DFT results

Within HSE06, tungsten on the zirconium site (WZr) in monoclinic ZrO2 (space group #14) (charge +1, spin 1/2, about C1 symmetry, nucleus: Zr with 7 O at 2.05 to 2.27 Å, 3.44 Å from the atom with the most spin) (remark: not checked against measurements) is found to have a ⁹¹Zr quadrupole coupling constant CQ of -25.6 MHz and an EFG asymmetry parameter η of 0.42.
Within r2SCAN on HSE06 geometries, a complex of a missing oxygen atom and strontium on the hafnium site (VO–SrHf) in ZrHfO4 (space group #7) (polar orthorhombic phase, Hf and Zr in alternate (001) planes, charge -1, spin 1/2, on the O site with 2 Hf and 1 Zr at a mean 2.11 Å, about C1 symmetry, nucleus: Zr with 7 O at 2.04 to 2.27 Å, 3.53 Å from the atom with the most spin) is found to have a ⁹¹Zr quadrupole coupling constant CQ of 21.6 MHz and an integrated spin magnetization in the atom's Voronoi volume of 0.009 electrons.